| Compound | Space group | System | Method | Remark | Result |
|---|---|---|---|---|---|
| model of the native oxide film on cobalt, wurtzite CoO(0001) with bridging OH at a surface density of 5.7 nm⁻² | - | reaction [C5H7O2]* + MoCl5 → Cl* + [C5H7O2]MoCl4* at a full inhibitor layer of acetylacetone (enol) (bound by Hacac + OH* → C5H7O2* + H2O; 2.8 per nm²), less one molecule per cell,, cell footprint 1.40 nm², gas pressure set to 10 Pa | transition-state theory on HSE06-D3(BJ)//r²SCAN+rVV10 | not checked against measurements; in the adsorbed product the ligand only bridges to the surface; its electronic state is in doubt; other bonds change too; the product can fall back, so it assumes a further step that takes 1 s; with estimated vibrations | log10 of the net rate per site in s⁻¹ at 250 °C, ignoring competing reactions -21.2; log10 of the net rate per site in s⁻¹ at 400 °C, ignoring competing reactions -16.4; log10 of the net rate per site in s⁻¹ at 550 °C, ignoring competing reactions -13.3 |
| initially bare Si0.5Ge0.5(100), with buckled dimers (p(2×2)), after adsorbing 3.3 F per nm² | - | surface unit cell of 1.23 nm² | r²SCAN+rVV10 | one random arrangement of the alloy | number of cleaved back bonds in the supercell 0.0 |
| Mo(110) with half a monolayer of O adsorbed at three-fold hollows in a (2×1) pattern | - | C atom (in C9H17N2Zr; bonded to H, 2 C and Zr; one of 5 alike) of reacted ZrCp(NMe2)3 (split into C9H17N2Zr (on Mo and O) and C2H6N (on Mo)), areal coverage of 0.89 per square nanometer | RPBE ΔSCF on r²SCAN+rVV10 geometries | its lab check passed, but had no case like this; other products may be lower | binding energy E_b of the carbon 1s level with respect to the Fermi energy after calibration to one experimental line 284.87 eV |
| the reaction TiI4* + AlH3* → AlH3I* + TiI3* on Al-terminated Al3Ti(110) | - | - | optB88-vdW//rev-vdW-DF2 | the same calculation in rev-vdW-DF2 missed its lab check; no saddle was found on the path | energy barrier of the proposed pathway from the isolated adsorbed reactants 0.54 eV |
| monolayer WS2 on monolayer MoS2 at 0° twist with AbA CaC stacking | - | bottom-to-top site notation, anions capitalized, strained to a shared in-plane lattice, under an external field D/ε0 along the layer normal, positive from bottom to top, ions frozen | DFT (LDA) | not checked against measurements | out-of-plane electronic polarizability per unit area divided by ε_0 (slope of potential step vs. field) 10.34 Å |
| monoclinic InGaZnO4 (IGZO) | P2/m | Zn monovacancy paired with an O monovacancy, cation-ordered cell, minimum-energy defect configuration for every charge state | DFT-HSE06 | the supercell may bias an open shell's anisotropy; not checked against measurements | lowest principal value of the defect elastic dipole, q = +1, Fermi energy at the valence-band maximum (expansion positive) -1.6 eV; P_2 (principal elastic dipole components ordered P_1 ≤ P_2 ≤ P_3, positive = expansive), q = +1, E_F = E_VBM 1.9 eV; maximum eigenvalue of the elastic dipole tensor P_ij for q = +1 and E_F = E_VBM (positive = expansive) 7.7 eV |
| vacant Al site on the Al/Rh-terminated (211) facet of RhAl (structure type CsCl) | - | unreconstructed surface | DFT-r2SCAN | this method missed its lab check on pure metals' adatoms; this ideal face wouldn't be stable in equilibrium | migration energy E_m for motion along [01-1] 1.66 eV; activation energy for diffusion along [01-1] (formation + migration), stoichiometric crystal at 300 °C 2.89 eV; migration energy perpendicular to [01-1] 2.91 eV; total activation energy of diffusion (E_form + E_mig), direction perpendicular to [01-1], stoichiometric crystal at 300 °C 4.14 eV |
| SiI3OH adsorbed on the Si-terminated (112) surface of tetragonal WSi2 | - | - | detailed balance with unit sticking on rev-vdW-DF2 | this method missed its lab check on binding energies | lg(k_des/s⁻¹) at T = 200 °C 10.0; lg(k_des/s⁻¹) at T = 300 °C 11.3; lg(k_des/s⁻¹) at T = 400 °C 12.3 |
| amorphous MoO3 slab model of molybdenum native oxide with 4.1 OH/nm² compared to an amorphous SiO2 slab with 4.1 OH/nm² | - | initial uptake of MoCl5 after the inhibitor trimethoxy(propyl)silane (100 Pa; a layer with a one-molecule gap in each cell wherever it stays), partial pressure of the precursor: 10 Pa | transition-state theory on r²SCAN+rVV10 (no better than guessing on published processes) | this method missed its lab check on sticking probabilities; first steps on ideal surfaces, not a film's selectivity; one patch of a glass that a learned potential made; the limits are for a further step that takes 1 s or no time; the slab has a lower form; this approach missed its lab check on selectivity; uptake on SiO2 may be too low; uptake on oxidised Mo is rough | lower limit of the base-10 logarithm of the rate of uptake on oxidised Mo relative to that on SiO2 at 250 °C -1.7; lower limit of the base-10 logarithm of the rate of uptake on oxidised Mo relative to that on SiO2 at 400 °C -1.3; lower limit of the base-10 logarithm of the rate of uptake on oxidised Mo relative to that on SiO2 at 550 °C -1.0; upper bound of the log10 uptake-rate ratio of oxidised Mo to SiO2 at 250 °C 1.0; upper bound of the log10 uptake-rate ratio of oxidised Mo to SiO2 at 400 °C 1.5; upper bound of the log10 uptake-rate ratio of oxidised Mo to SiO2 at 550 °C 1.5 |
| H_O (one H on an O site) in amorphous In-Ga-Zn oxide with In:Ga:Zn = 5:1:6 | - | - | DFT-r2SCAN | a learned potential made the glass; not checked against measurements; in r2SCAN it would probably ionise first at some sites | standard deviation over sites of the lowest single-hop barrier, charge +1, from H on metal to a hydroxyl 0.30 eV; σ of the lowest single-hop E_m over sites (H transfer from metal to metal, charge +1) 0.42 eV |
| am-In2O3 | - | O atom (bonded to 4 In; 3.04 Å from the defect) at an O vacancy (charge 0; the missing O was bonded to 3 In; nearest metals In at 1.7 Å, In at 2.1 Å, In at 2.3 Å, In at 3.3 Å and In at 4.0 Å) | DFT-r2SCAN | such values missed their lab check; a learned potential made the glass; the structure isn't a minimum in HSE06; it may ionize in a larger cell | ¹⁷O QCC (C_Q) -1.56 MHz; quadrupole asymmetry parameter η 0.85 |
| amorphous multicomponent oxide with In, Ga and Zn cations in a mole ratio of 1:3:2 | - | O atom (bonded to 2 Ga and 1 Zn; 3.16 Å from the defect) at an O vacancy holding one H (charge -1; as H on metal; the missing O was bonded to 1 In, 1 Ga and 2 Zn; nearest metals Zn at 1.4 Å, Ga at 1.6 Å, Zn at 2.3 Å, In at 2.4 Å and Ga at 3.4 Å) | DFT-r2SCAN | not checked against measurements; a learned potential made the glass; it may ionize in a larger cell; metals trap two of the electrons, and in HSE06 such forms are almost never as stable as charge +1; without the cell's charged background, about 0.2 eV higher per unit of positive charge; with the core hole its sign may differ | initial-state O 1s core-level shift (CLS) from the mean O binding energy in the defect-free film 0.01 eV; ΔE_B(O 1s, initial state) with respect to the same site in the defect-free cell -0.22 eV |
| 2H-aluminum nitride | - | P dopant on a N site, charge +3, spin 1/2, about C1 symmetry, nucleus: Al with 4 N at 1.87 to 2.01 Å, 3.06 Å from the atom with the most spin | r²SCAN on HSE06 geometries | a lower, rearranged state exists; the isotropic part lacks core polarization | ²⁷Al isotropic hyperfine coupling constant 13.0 MHz; ²⁷Al dipolar hyperfine coupling b (A_∥ = a_iso + 2b) 1.74 MHz |
| reactant complex of the gas-phase ligand exchange Ru(EtCp)2 + AlCl3 → Ru(EtCp)Cl + Al(EtCp)Cl2 | - | calculated as a singlet | ωB97X-D3(BJ) | - | ΔS(298 K, 1 bar) relative to separated reactants -172.8 J/(mol K); total Hirshfeld charge of the reactant 1 fragment 0.32 e |
| single cobalt adatom on cobalt (0001) with zinc on a quarter of the top-layer lattice sites | - | - | r²SCAN+rVV10 | not checked against measurements; the added element's arrangement is assumed | surface migration energy by the hopping mechanism, easiest direction 0.621 eV |
| Si(100)-(2×1), with one OH and one H on each dimer, and every OH on the same side of the row | - | reaction O-H* + O-Si(SiCl3)Cl2* → (O)2Si(SiCl3)Cl* + HCl (later ligand exchange; following O-H* + Si2Cl6 → O-Si(SiCl3)Cl2* + HCl; the grafted Si is bonded to one O of the surface; SiCl3 = trichlorosilyl), 1.18 nm² cell | r²SCAN+rVV10 | not checked against measurements; may be largely strain | reaction energy ΔE_r to the isolated products 0.57 eV; reaction energy ΔE before by-product desorption, products adsorbed 0.76 eV |
| SiMe3Cl adsorbed on a free monolayer of MoS2 | - | coverage 0.72 per nm², intact | r²SCAN+rVV10 | - | E_def(surface) 0.00 eV; ΔE_def of the adsorbate 0.00 eV; interaction energy (E_int) of the distorted fragments, adsorbate and surface -0.37 eV; adsorption energy contribution from nonlocal vdW correlation -0.29 eV |
| Ni/Si-terminated NiSi(111) with one Si atom in the outermost plane replaced by I | - | I relaxes to an off-site position, axes chosen so that b < a < c | rev-vdW-DF2 | this method missed its lab check on pure metals | I_Si defect formation energy with chemical potentials fixed by gas-phase HI minus ½ H2 for I and the elemental solid for Si -0.57 eV; segregation energy E_seg with respect to the same type of site at a depth of 4.9 Å (negative if this site is favoured) -3.84 eV |
| polar tetragonal (P4mm) PbTiO3(001) slab between the (001) faces of two short-circuited platinum electrodes | - | 16 cation planes thick, ending in TiO2 below and PbO above, fcc Pt strained to fit the film, abrupt single-domain model | LDA on r²SCAN+rVV10 geometries | not checked against measurements | net energy change on reversing the polarization from down to up -0.60 J/m^2 |
| Gd-substituted polar orthorhombic HfO2 with Gd on 6.25% of cation sites and 1.56% of the O sites vacant to compensate it | - | biaxially strained (+1%) (001) film, one Hf30Gd2O63 special quasi-random supercell, monodomain state, direction 1 the long axis and direction 3 the polar axis, with P measured from fluorite | r²SCAN+rVV10 | not checked against measurements | piezoelectric modulus e33 -1.69 C/m2; piezoelectric modulus e31 -1.96 C/m2; piezoelectric modulus e32 -1.54 C/m2; piezoelectric modulus e15 -0.36 C/m2; piezoelectric modulus e24 0.52 C/m2 |
| γ-TiCu | - | - | r²SCAN + Boltzmann transport | this method missed its lab check | phonon-limited electrical resistivity along a at 673 K 39.1 μΩ cm; ρ_ph along the c axis at 673 K 63.0 μΩ cm; directionally averaged electron-phonon resistivity at 673 K 44.8 μΩ cm |
| cyclo[CH(SiI)CHCHCHCH] adsorbed on Si-terminated MnP-type RhSi(011) (axes b < a < c) | - | - | rev-vdW-DF2 | - | net Bader charge of the adsorbate -0.73 e; adsorption-induced work function shift Δφ for a surface area of 1.58 nm² per adsorbate -0.44 eV; harmonic ν_max of the adsorbate 3106 cm^-1 |
| wurtzite gallium(III) nitride | - | F interstitial defect, total magnetization (μB): 1 for q = 0, 0 for q = -1 | HISS + one-dimensional multiphonon theory with HSE06 coupling | one charge is never the lowest (negative U); such values missed their lab check badly, and real capture can be far faster | direct multiphonon electron capture cross-section at 300 K, charge state 0 1.4e-20 cm² |
| tetragonal yttrium disilicide | - | r2SCAN-relaxed structure | r²SCAN + SOC + Boltzmann transport with a constant mean free path | the same calculation in r2SCAN missed its lab check | apparent carrier density 1/(e·abs(⟨R_H⟩)) at 295 K 2.97 ×10²² cm⁻³; carrier Hall mobility normalised to a mean free path of 1 nm at 295 K 1.70 cm2/V·s |
| amorphous SiO2 with 4.1 OH per nm² | - | reaction [C4H10O2Si]H* + MoCl5 → [C4H10O2Si]MoCl4* + HCl at a full inhibitor layer of butyltrihydroxysilane (bound by Si(nBu)(OH)3 + H* → SiC4H11O2* + H2O; 2.8 per nm²), 1.45 nm² cell | HSE06-D3(BJ)//r²SCAN+rVV10 | not checked against measurements; one patch of a glass that a learned potential made; the separated products may be too high; the slab has a lower form | ΔE, separated reactants → separated products -0.35 eV |
| cubic RuAl (ruthenium aluminide) | Pm-3m | step (edge ∥ [010]) on the (100) surface (Al termination), unreconstructed, one layer high, from the vicinal (301) surface with terraces 8.9 Å wide, second lowest-energy edge termination in PBEsol at midway chemical potentials, whose least coordinated atom is Al with 8 neighbours, with 0.5 fewer Al atoms per period than the crystal and its terraces would have | DFT-PBEsol | such dipoles came out smaller than the few measured ones | step-induced dipole moment μ per edge repeat (μ > 0 lowers the work function) -0.613 D |
| the gas-phase dissociation Hf(vinyl)Cl3 → HfCl3 + C2H3 | - | - | ωB97M-V//ωB97X-D3(BJ) | not checked against measurements | bond dissociation energy at 0 K 3.75 eV |
| electron-induced cleavage of a free As(SH)2 molecule into neutral As(SH), the SH⁺ fragment ion and 2 outgoing electrons | - | - | r²SCAN-D4//ωB97X-D3(BJ) | not checked against measurements | reaction threshold energy from thermochemistry at 0 K 12.93 eV |
| neutral Ta atom interacting with a neutral Tl atom in vacuum | - | lowest state found, head-on (180° c.m. scattering), c.m. energies | scalar-relativistic LDA | not checked against measurements | distance of closest approach at 300 eV 1.019 Å; distance of closest approach at 1000 eV 0.778 Å; distance of closest approach at 3000 eV 0.588 Å |
| cubic SiC (silicon carbide) | F-43m | Si-site As at the (111) ISF, defect charge of +1 | PBEsol on rescaled r²SCAN geometries (VASP) | not checked against measurements; uncertain by about 0.01 eV from the potential step across the fault | dopant segregation energy at the site closest to the fault plane, taken from the side of the polar fault with the lower dopant energy, negative values meaning segregation is favored 0.139 eV; dopant segregation energy at the most favorable site near the fault, taken from the side of the polar fault with the lower dopant energy, negative values meaning segregation is favored 0.033 eV |
| amorphous indium gallium oxide with an atomic In:Ga ratio of 1:1 | - | O atom (bonded to 2 In and 2 Ga at 1.93 to 2.25 Å), pristine, quenched model 1 | HSE06 on r²SCAN geometries | such values missed their lab check; a learned potential made the glass | ¹⁷O QCC (C_Q) -3.11 MHz |
| anatase titania | I4_1/amd | Mn interstitial defect, μ_i = μ_i(pure element) for every species | rev-vdW-DF2 with HSE06 band edges | a lower state may be missing; not checked against measurements | formation energy for E_F in the middle of the band gap -3.28 eV; lowest-formation-energy charge state at midgap 4 e |